Al4In2P5Sb (P3m1, trigonal) was studied in HSE06, where its length of lattice vector a equals 4.048 Å, its lattice constant c equals 19.87 Å, its density equals 3.618 g cm⁻³, its mean nearest-neighbour (NN) spacing equals 2.420 Å, its shortest center-to-vertex distance in the P coordination polyhedron equals 2.355 Å and its maximum first-shell P–neighbour separation r_max equals 2.541 Å.